DFT results

Within r²SCAN+D3(BJ), orthorhombic SrSeS [Cmcm, orthorhombic] is found to have a calculated electronic band gap of 0.9 eV.
Within r²SCAN, ThCr2Si2-type Rh2BaAs2 [I4/mmm, tetragonal] is found to have a DOS within ~0.2 eV of EF of 0.665 states/eV per atom, a free-carrier plasma energy averaged over all directions of 4.101 eV, a basal-plane Drude plasma energy ħω_p of 4.178 eV, a c-axis Drude plasma frequency of 3.943 eV, a mean ρ0 × λ over crystal directions of 14.70 10⁻¹⁶ Ω m² and a ρ0λ within the basal plane of 13.83 10⁻¹⁶ Ω m².
trigonal Ce2N2Se [P-3m1, trigonal] ((0001) in-plane biaxial strain of -1%) was studied in r²SCAN (remark: without LO-TO splitting), where its highest Γ-point phonon frequency equals 459 cm^-1.
Within HSE06, cubic LaBa3 [Pm-3m, cubic] is found to have an average Fermi velocity of 2.146 10⁵ m/s.
rhombohedral AlSc2Y2N5 [R3m, rhombohedral] was studied in CAM-B3LYP+SOC, where its calculated electronic band gap equals 3.9 eV.
Within r²SCAN, hexagonal InCu [P6_3/mmc, hexagonal] (uniaxial strain ∥ [1-100]: +3%) is found to have a DOS within ~0.2 eV of EF of 0.409 states/eV per atom, an average Fermi velocity of 10.78 10⁵ m/s, an E(ε) − E(0) of 1.372 meV per atom and a uniaxial stress (tension positive) of 1.080 GPa.
orthorhombic Bi2SiO5 [Cmc2_1, orthorhombic] (uniaxial strain ∥ [100]: -2%) was studied in r²SCAN (remark: without LO-TO splitting), where its highest Γ-point phonon frequency equals 1030 cm^-1.
Within GGA-PBEsol, tetragonal PdRu2Hf3 [P4/mmm, tetragonal] (remark: doubtful) is found to have a λep of 0.767.
Within GGA-PBEsol, rhombohedral Ba3SiSeS3O [R3m, rhombohedral] is found to have an electron effective mass m* of 0.69 mₑ.
Within GGA-PBEsol, monoclinic CoTe5 [P2/m, monoclinic] (pressurized to 2 GPa) (remark: without LO-TO splitting) is found to have a highest Γ-point phonon frequency of 245 cm^-1.
rhombohedral AuSr2P [R3m, rhombohedral] was studied in BLYP, where its S-wave velocity of the polycrystalline material equals 1.762 km/s and its Debye temperature from elastic constants equals 181.4 K.
tetragonal Sc3Si2 [P4/mbm, tetragonal] was studied in r²SCAN, where its DOS within ~0.2 eV of EF equals 0.930 states/eV per atom.
Within MACE-MPA-0 (machine-learned potential), tetragonal PdMoZr2 [P4/mmm, tetragonal] is found to have a lowest ω_opt(Γ) (< 0 if imaginary) of 101.3 cm^-1.
Within LAK, tetragonal Pd4NiCoFe2P4 [I-42m, tetragonal] (+2.25% shear deformation between [100] and [001]) is found to have a DOS within ~0.4 eV of EF of 0.358 states/eV per atom.
Within r²SCAN+D3(BJ)-ATM, y-Y2Si2O7 is found to have a calculated electronic band gap of 6.0 eV.
Ba2CuNiGe6 [Amm2] (at 2 GPa) was studied in GGA-PBEsol, where its calculated electronic band gap equals 0.0 eV.
fluorite HfO2 was studied in PET-OMAD-S+D3(BJ) (machine-learned potential), where its ΔE relative to Pca21 equals 39.26 meV per atom.
Within GGA-PBEsol, tetragonal SnAl2ZnN4 [I-4, tetragonal] (remark: without LO-TO splitting) is found to have a highest Γ-point phonon frequency of 701 cm^-1.
Within LDA, trigonal HgCdBeSe3 [P3m1, trigonal] is found to have a volume of 24 Å3/atom.
AlBAsSb [Pmm2] (-0.5% biaxial strain in the (001) plane) was studied in GGA-PBEsol (remark: without LO-TO splitting), where its highest Γ-point phonon frequency equals 559 cm^-1.
W2IrRu [Cmmm] was studied in PET-MAD-S 1.6 (machine-learned potential), where its volume equals 15 Å3/atom.
Within GGA-PBEsol, tetragonal AlIn2NAs2 [I-4m2, tetragonal] ((001) in-plane biaxial strain of +1%) (remark: without LO-TO splitting) is found to have a highest Γ-point phonon frequency of 410 cm^-1.
Ti2NSb [P63/mmc] was studied in HSE06, where its volume equals 14 Å3/atom.
Within SevenNet-l3i5 (machine-learned potential), rhombohedral Nb3TaHf2N6 [R32, rhombohedral] is found to have an enthalpy of formation of -1.3 eV/atom.
orthorhombic Ag2LuY3O4 [Amm2, orthorhombic] was studied in r²SCAN-L, where its DOS within ~0.4 eV of EF equals 0.194 states/eV per atom.
Within GGA-PBEsol, orthorhombic Au2Cs3I [Immm, orthorhombic] (uniaxial strain ∥ [001]: -3%) (remark: without LO-TO splitting) is found to have a highest Γ-point phonon frequency of 85 cm^-1.
Within rVV10, polar orthorhombic ZrO2 ((010) in-plane biaxial strain of +0.5%) is found to have a calculated electronic band gap of 3.9 eV. In experiments on ZrO2 (phase not stated), the band gap is 5.8 eV (gate oxide).
Within LDA, SrScZn2Ga2 [P-3m1] is found to have a DOS within ~0.2 eV of EF of 0.413 states/eV per atom.
Hf3S2Se3Te [Cm] was studied in r²SCAN+D3(BJ), where its mass density equals 7.043 g/cm3, its mean nearest-neighbour distance equals 2.622 Å, its a-axis lattice constant equals 18.93 Å, its unit cell dimension b equals 3.649 Å, its lattice parameter c equals 6.918 Å and its β (conventional cell) equals 107.9 degrees.
Within MACE-MPA-0 (machine-learned potential), orthorhombic NbHfN [Pmn2_1, orthorhombic] (remark: without LO-TO splitting) is found to have a highest Γ-point phonon frequency of 490 cm^-1.
Within SOGGA, tetragonal Al2ZnW [I-4m2, tetragonal] is found to have an enthalpy of formation of -0.1 eV/atom.
Within GGA-PBEsol, tetragonal Cu6MoTi [P4/mmm, tetragonal] (remark: without LO-TO splitting) is found to have a highest Γ-point phonon frequency of 287 cm^-1.